Simulation summary

| Crystal | Space group | Case | Method | Remark | Result |
|---|---|---|---|---|---|
| amorphous gallium-zinc oxide (5:1 Ga:Zn) | - | O atom (bonded to 3 Ga; 3.79 Å from the defect) at interstitial H (charge +1; as a hydroxyl; nearest metals Ga at 2.4 Å, Ga at 2.4 Å, Ga at 2.6 Å, Zn at 2.7 Å and Zn at 3.1 Å) | r²SCAN | not checked against measurements; a learned potential made the glass; without the cell's charged background, about 0.2 eV higher per unit of positive charge; with the core hole its sign may differ | O 1s XPS binding energy shift (initial-state approximation) referenced to the mean of all O sites in the defect-free film -0.36 eV; O 1s binding energy shift without final-state effects, relative to the same atom in the absence of the defect -0.36 eV |
| the gas-phase dissociative electron attachment e⁻ + SbCl3(py) → SbCl2(py)⁻ (as loosely held pieces) + Cl | - | py: pyridine | B2GP-PLYP-D3(BJ)//ωB97X-D3(BJ) | not checked against measurements | minimum energy thermochemically required for the reaction at 0 K 1.64 eV |
| ordered Hf0.5Zr0.5O2 | #7 | tungsten–hydrogen complex (W_Hf–H_i), polar orthorhombic phase, Hf and Zr in alternate (001) planes, charge -2, spin 1/2, about C1 symmetry, nucleus: O with 2 Zr at 2.03 to 2.15 Å and 1 Hf at 2.12 Å, 3.25 Å from the atom with the most spin | DD-PBE0 on HSE06 geometries | - | ¹⁷O Fermi contact term -6.41 MHz; electron–nuclear dipolar coupling constant T for ¹⁷O (A∥ = A_iso + 2T) -1.54 MHz; ¹⁷O quadrupole coupling constant 1.80 MHz; spin density integrated over the atom's Voronoi cell 0.014 electrons |
| the gas-phase ligand exchange SnCl4 + SiH(CH3)3 → SnHCl3 + SiCl(CH3)3 | - | - | ωB97M-V//ωB97X-D3(BJ) | not checked against measurements | enthalpy barrier at 298 K with respect to the free reactants on the singlet potential energy surface 108.2 kJ/mol |
| a free-standing (101) film of 6 cation layers cut from rutile (P42/mnm) GeO2 | - | 2×1 cell, with 2 × (O added as a peroxide) on each face per 46 Å² cell | PBEsol on r2SCAN+rVV10 geometries | not checked against measurements | surface energy γ (mean of both faces, relative to the crystal and free O2 at 0 K) 1.92 J m⁻²; total energy minus the energies of bulk rutile (P42/mnm) and isolated O2 at 0 K 461.7 meV per cation; peroxide formation energy per added O, referenced to the clean slab and O2 (negative = exothermic) 0.446 eV; absolute electrostatic potential energy difference between the vacuum regions on either side of the slab 0.00 eV |
| one adsorbed zinc atom at a step with a triangular microfacet (B type) on the (111) surface of silver | - | - | GGA-PBEsol | - | ΔE(terrace → step foot) -0.508 eV |
| SiO2 (amorphous, Si:OH = 6:1, model formula Si36O75H6) | - | one Cl2 molecule, lowest-energy interstitial site of one cell, centre 3.03 Å from the nearest pristine host atom, shortest contact with the host Cl···H 2.29 Å | rev-vdW-DF2 on r2SCAN+rVV10 geometries | not checked against measurements; the glass is a bond-switching model | E_sol (vs. free gas, < 0 if bound) -0.57 eV |
| a-InGaZnO (In:Ga:Zn = 1:4:1) | - | H atom (of a hydroxyl; nearest O at 0.974 and 2.11 Å; its O has Ga at 2.02 Å (which has 5 O), Zn at 2.04 Å (3 O), In at 2.29 Å (6 O)) at interstitial H (charge -1; as a hydroxyl; nearest metals Zn at 2.3 Å, Ga at 2.3 Å, In at 2.5 Å, Ga at 2.8 Å and Ga at 3.0 Å) | LAK on r2SCAN geometries | such values missed their lab check, which had only other elements; a learned potential made the glass; metals trap two of the electrons, and in HSE06 such forms are almost never as stable as charge +1 | ²H quadrupole coupling constant C_Q 0.273 MHz; electric-field-gradient (EFG) asymmetry η 0.03 |
| bilayer of a-SiO2 on top of a-InGaZnO4 | - | O atom (bonded to 2 In at 2.07 to 2.11 Å and 1 W at 2.22 Å; bonded to the added W; 6.0 Å into the amorphous InGaZnO4 from the other interface) at W on Ga's site with added H (charge +4; 6.8 Å into the amorphous InGaZnO4 from the interface) in a stack | HSE06 ΔSCF | atoms' shifts narrowly missed their lab check; one small model of the interface; includes a wider rearrangement of the stack; an unsure alignment | O 1s chemical shift from the average binding energy in the bulk-like region of the amorphous InGaZnO4 in the absence of the defect 0.78 eV |
| gaseous NbF5(NCMe) | - | name: (acetonitrile)pentafluoroniobium | ωB97M-V//ωB97X-D3(BJ) | not checked against measurements; probably too low, as the hole spreads too widely | vertical ionisation energy (VIE) 13.46 eV |
| fluorinated anatase TiO2(001) slab with 4.7 terminal F nm⁻², in which 0.8 O nm⁻² have been exchanged, each for 2 F | - | reaction O(surface) + F2(g) → 2 F(surface) + 1/2 O2(g), cell area 1.28 nm² | RPBE//r2SCAN+rVV10 | not checked against measurements; a rebuilt layer, which a real surface needn't reach | avg. reaction energy, zero to current coverage -3.88 eV |
| a-InGaZnO (In:Ga:Zn = 4:1:1) | - | In atom (bonded to 5 O; 3.92 Å from the defect) at an O vacancy with one H 4.0 Å away (charge -1; as H on metal; the missing O was bonded to 4 In; the metals nearest to the vacant site are In at 1.7 Å, In at 1.9 Å, In at 2.0 Å, Zn at 3.7 Å and Ga at 3.8 Å) | r²SCAN | such values missed their lab check, which had only other elements; a learned potential made the glass; metals trap two of the electrons, and in HSE06 such forms are almost never as stable as charge +1 | ¹¹⁵In NMR quadrupolar coupling parameter C_Q -150 MHz; electric-field-gradient (EFG) asymmetry η 0.06 |
| shorted Hf0.5Zr0.5O2 FeCAP (Pca21 phase, (001) orientation) with RuAl(110) on both sides | - | 8 cation planes thick, ordered alloy, CsCl-type RuAl strained to fit the film, abrupt single-domain model, polarization counted from cubic fluorite, with 1/2 O removed and 1/2 F added for each outermost cation at its top interface, polarized away from the top interface, at the interface that the polarization points away from | r2SCAN+rVV10 | not checked against measurements | number of contacts per unit area between film Hf and electrode Al atoms 5.0 per nm²; closest Hf(film)···Al(electrode) contact 3.04 Å; ⟨d⟩ of Hf(film)–Al(electrode) contacts 3.32 Å; number of contacts per unit area between film Zr and electrode Al atoms 3.8 per nm²; closest Zr(film)···Al(electrode) contact 3.11 Å; ⟨d⟩ of Zr(film)–Al(electrode) contacts 3.27 Å |
| 4H-carborundum | - | beryllium–germanium complex (Be_Si–Ge_Si), 4H polytype, charge -1, spin 1/2, on the hexagonal site of Si and the hexagonal site of Si, about C1 symmetry, nucleus: C with 4 Si at 1.88 to 1.90 Å, 2.97 Å from the atom with the most spin, mean of 2 alike | PBEsol on HSE06 geometries | - | carbon-13 contact hyperfine coupling 7.25 MHz; dipolar part of the ¹³C hyperfine interaction, (A∥ − A_iso)/2 4.10 MHz; spin density integrated over the atom's Voronoi cell 0.038 electrons |
| TiSi2 | Fddd | Ir on Si's site, rich limits set by the pure elements or spontaneous vacancies, ignoring other compounds | PBEsol on r2SCAN geometries | not checked against measurements | solution energy of Ir under Ti-rich conditions, relative to bulk Ir 0.16 eV; solution energy of Ir under Si-rich conditions, relative to bulk Ir 1.16 eV |
| amorphous La2O3 | - | reaction La-O + H2 → La-H + H-O of one molecule with one La-O bond, at one 2.39 Å bond picked for a low transition state and for a low product, with the attacked La bonded to 6 O, and the leaving O to 3 La at angles of 105° and 106° to the bond | rev-vdW-DF2 on r2SCAN+rVV10 geometries | the same calculation in r2SCAN+rVV10 missed its lab check on reaction energies; a learned potential made the glass; other bonds change too; the search is unsure in glasses with a metal; the attacked bond doesn't fully break | energy change on reaction, starting from the free gas and the gas-free glass (negative when favoured) -0.68 eV |